DFT results

| compound | system | theory | remark | result |
|---|---|---|---|---|
| gaseous WOS | name: oxosulfidotungsten | ωB97M-V//ωB97X-D3(BJ) | a ground state's spin is unsure; spin-contaminated | W 5d share of the orbital emptied by vertical ionization 53 %; W 6s share of the orbital emptied by vertical ionization 36 %; share of the orbital emptied by vertical ionization that lies outside the free atoms' occupied shells 5 %; root-mean-square radius of the orbital emptied by vertical ionization 1.5 Å |
| gaseous WH2Cl2 | name: dichlorodihydridotungsten | ωB97M-V//ωB97X-D3(BJ) | - | W 5d share of the orbital emptied by vertical ionization 74 %; Cl 3p share of the orbital emptied by vertical ionization 23 %; root-mean-square radius of the orbital emptied by vertical ionization 1.6 Å |
| gaseous WCl2(NH2) | name: amidodichlorotungsten | ωB97M-V//ωB97X-D3(BJ) | - | W 5d share of the orbital emptied by vertical ionization 74 %; Cl 3p share of the orbital emptied by vertical ionization 24 %; root-mean-square radius of the orbital emptied by vertical ionization 1.6 Å |
| gaseous W(O)Me2 | name: dimethyloxotungsten | ωB97M-V//ωB97X-D3(BJ) | a ground state's spin is unsure | W 5d share of the orbital emptied by vertical ionization 91 %; H 1s share of the orbital emptied by vertical ionization 7 %; root-mean-square radius of the orbital emptied by vertical ionization 1.4 Å |